Calculated properties

Crystal & System & Functional & Remark & new C–Zn bond length in the product [Å] \\
\hline
ZnF$_2$ (110) surface & ligand transfer F* + Si(CH3)4 → CH3* + SiF(CH3)3, which hands CH3 to a top Zn atom (originally bonded to 5 F), cell area 1.65 nm² & r2SCAN+rVV10 & - & 1.96 \\
fluorinated hexagonal wurtzite (P6_3mc) ZnO(10$\bar{1}$0) with 11.9 F/nm² & ligand transfer F* + Ga(CH3)3 → CH3* + GaF(CH3)2, which hands CH3 to a top Zn atom (originally bonded to 4 F and 1 O), cell area 1.34 nm² & r2SCAN+rVV10 & the surface is metastable, as it has a lower form & 1.95 \\